Computed values

Crystal & Symmetry & Functional & Result \\
\hline
tetragonal BiAg$_{2}$CaSb & P4/nmm & r²SCAN+rVV10 & V$_{zz}$ at the Ca nucleus 1.36 ×10²¹ V/m²; η$_{Q}$(Ca) 0.00; magnitude of e²qQ/h at the Ca site 1.34 MHz; position of the highest-frequency peak in the calcium NQR spectrum 0.288 MHz; V$_{zz}$ at the Bi nucleus -36.8 ×10²¹ V/m²; η$_{Q}$(Bi) 0.00 \\
Rb$_{2}$Fe(SO$_{4}$)$_{2}$·6H$_{2}$O Tutton salt & - & r²SCAN+U & V$_{zz}$ at the S nucleus -0.70 ×10²¹ V/m²; η$_{Q}$(S) 0.48; magnitude of e²qQ/h at the S site 1.18 MHz; position of the highest-frequency peak in the sulfur NQR spectrum 0.611 MHz \\
Cs4Rb3KH8 & R-3m & r²SCAN+rVV10 & V$_{zz}$ at the Rb nucleus 2.14 ×10²¹ V/m²; η$_{Q}$(Rb) 0.43; magnitude of e²qQ/h at the Rb site 6.91 MHz; position of the highest-frequency peak in the rubidium NQR spectrum 3.56 MHz; V$_{zz}$ at the K nucleus 0.58 ×10²¹ V/m²; η$_{Q}$(K) 0.00 \\
monoclinic BaP$_{5}$ & P2$_{1}$/m & r²SCAN+rVV10 & V$_{zz}$ at the Ba nucleus -6.51 ×10²¹ V/m²; η$_{Q}$(Ba) 0.29; magnitude of e²qQ/h at the Ba site 37.1 MHz; position of the highest-frequency peak in the barium NQR spectrum 18.8 MHz \\
SrSn2O3 & Pcca & r²SCAN+rVV10 & V$_{zz}$ at the Sr nucleus -9.77 ×10²¹ V/m²; η$_{Q}$(Sr) 0.22; magnitude of e²qQ/h at the Sr site 72.1 MHz; position of the highest-frequency peak in the strontium NQR spectrum 12.0 MHz; V$_{zz}$ at the Sn nucleus -23.0 ×10²¹ V/m²; η$_{Q}$(Sn) 0.31 \\
orthorhombic PtAc$_{4}$LiO$_{8}$ & Cmmm & DFT (r2SCAN) & V$_{zz}$ at the Li nucleus 0.35 ×10²¹ V/m²; η$_{Q}$(Li) 0.03; magnitude of e²qQ/h at the Li site 0.341 MHz; position of the highest-frequency peak in the lithium NQR spectrum 0.170 MHz \\
cubic In$_{3}$La & Pm$\bar{3}$m & DFT (r2SCAN) & V$_{zz}$ at the La nucleus 0.00 ×10²¹ V/m²; V$_{zz}$ at the In nucleus 11.9 ×10²¹ V/m²; η$_{Q}$(In) 0.00; magnitude of e²qQ/h at the In site 222 MHz; position of the highest-frequency peak in the indium NQR spectrum 37.1 MHz \\
RhPd2Pt & P63/mmc & DFT (r2SCAN) & V$_{zz}$ at the Rh nucleus 1.50 ×10²¹ V/m²; η$_{Q}$(Rh) 0.00; V$_{zz}$ at the Pd nucleus 2.58 ×10²¹ V/m²; η$_{Q}$(Pd) 0.00; magnitude of e²qQ/h at the Pd site 41.1 MHz; position of the highest-frequency peak in the palladium NQR spectrum 12.3 MHz \\